Calculations on Ba2YRhO6 (space group Fm-3m) with r²SCAN yield a mean Bader charge (Ba) of 1.58 e, a mean Bader charge (Y) of 2.17 e, a mean Bader charge (Rh) of 1.85 e and a mean Bader charge (O) of -1.20 e. Calculations on ScPd5Cu2 (space group Pbam) with r²SCAN yield a plasma frequency of 4.07 eV, a rms Fermi velocity of 6.16 ×10⁵ m/s, a resistivity times mean free path of 19.3 ×10⁻¹⁶ Ω m², a lowest plasma frequency of 3.26 eV, a highest plasma frequency of 4.70 eV and a resistivity times mean free path along best axis of 15.6 ×10⁻¹⁶ Ω m². With r²SCAN, we obtain for SrSeO3 (space group P2_1/m) a mean electron mass of 1.70 m_e. With r2SCAN+rVV10, we obtain for La4As2TeSe (space group P2/m) a states at the Fermi level per eV per atom of its element (La 5d) of 0.62, a states at the Fermi level per eV per atom of its element (La 4f) of 0.10, a states at the Fermi level per eV per atom of its element (As 4s) of 0.002, a states at the Fermi level per eV per atom of its element (As 4p) of 0.063, a states at the Fermi level per eV per atom of its element (Te 5s) of 0.002 and a states at the Fermi level per eV per atom of its element (Te 5p) of 0.069. Calculations on K2PdPtO4 (space group Amm2) with HSE06 yield a sizes of the largest moments within atomic spheres (Pt) of 0.57 μB and a sizes of the largest moments within atomic spheres (O) of 0.27 μB. Calculations on La2RuCuZn (space group P2_1/m) with r²SCAN yield a nearest neighbours (Cu–Zn) of 2.44 Å, a nearest neighbours (Ru–Cu) of 2.56 Å and a nearest neighbours (La–Ru) of 2.76 Å. Calculations on Mn2VSe4 (space group C2/m) with r²SCAN yield an elastic constant (C44) of 18.9 GPa, an elastic constant (C55) of 32.8 GPa, an elastic constant (C66) of 35.4 GPa, an elastic constant (C15) of -1.0 GPa, an elastic constant (C25) of -0.7 GPa and an elastic constant (C35) of 5.9 GPa. With r²SCAN, we obtain for Y2TiIr4Ga3 (space group P-4m2) a volume of 18.1 Å³/atom.